First-principles data

Calculations on the [FeI(H$_{2}$O)$_{5}$]2+ cation in aqueous media (octahedral, sextet) with B3LYP-D4/C-PCM with no outer waters yield an interatomic distance between bonded iron and iodine atoms of 2.598 Å, a min. Fe–water bond length of 2.073 Å and a longest Fe–OH2 bond length of 2.152 Å.